compound  system  theory  remark  total-energy change from initial to final state [eV]
C adatom dangling bond above a second-layer C, backed by three Si, near the SiO2/4H-SiC interface on the polar faces  0.5 Å into the amorphous SiO2 from interface 1, the Si face, (0001), of 4H-SiC against SiO2, total charge 0, reaction: among the atoms of C• + H2O, a step that breaks Si-C and O-H and forms C-H  HISS  one path at one site in one model; the start is hardly a minimum; not checked against measurements  -3.49